Computed values

Calculations on L12 FePd3 with WC (remark: doubtful) yield an average Fermi velocity of 3.031 10⁵ m/s. Calculations on 3R-NbS2 (R3m) (+3% uniaxial strain along [11-20]) with r2SCAN+rVV10 yield an average Fermi velocity of 2.209 10⁵ m/s. With DFT-LDA, we obtain for L12 Pt3Ag (Pm-3m, #221) (-0.5% [110] uniaxial strain) an average Fermi velocity of 4.190 10⁵ m/s. With DFT (PBEsol), we obtain for Sr2CoGe (R3m) (+2% uniaxial strain along [0001]) (remark: doubtful) an average Fermi velocity of 2.635 10⁵ m/s. Calculations on ZrZnPbAl (Pmmm, #47) (biaxially strained by -2.4% in the (001) plane, cell otherwise fixed) with GAM (remark: doubtful) yield an average Fermi velocity of 5.921 10⁵ m/s. Calculations on ZrPd (P4/nmm, #129) (fixed NbPd cell) with DFT (PBEsol) (remark: doubtful) yield an average Fermi velocity of 3.706 10⁵ m/s. Calculations on ZrAuCuIn (F-43m) with TPSS (remark: doubtful) yield an average Fermi velocity of 6.209 10⁵ m/s. Calculations on Cu3Mg (Pm-3m, #221) (fixed Cu3Ag cell) with DFT-LDA (remark: doubtful) yield an average Fermi velocity of 10.57 10⁵ m/s.